When PtS2 (P-3m1) is measured, the band gap is 0.95 eV (layer-type structure). According to HSE06, PtS2 [Pnnm] has a calculated band gap of 0.00 eV.

According to HSE06, CsI4 [P21/c] has a calculated band gap of 2.47 eV.

According to HSE06, CsInSiS4 [C2] has a calculated band gap of 4.15 eV.

At the HSE06 level, GaAlN2 [Pmn2_1] shows a calculated band gap of 4.04 eV.

According to HSE06, Hg2SnF6 [C2/m] has a calculated band gap of 3.53 eV.

At the r2SCAN level, Cs3GaS3 [C2/m] shows a calculated band gap of 3.11 eV.

According to r2SCAN+rVV10, YInGe2Te6 [R3] has a calculated band gap of 1.04 eV.

At the r2SCAN+rVV10 level, NaAgMgTe2 [P3m1] shows a calculated band gap of 1.45 eV.